First-principles data

formula, system, theory, remark, optical refractive index, birefringence magnitude
columbite CoNb2O6, on the r2SCAN+rVV10 structure, HSE06, "on the structure from r²SCAN+rVV10, of the electrons alone, at long wavelengths", 2.25, 0.120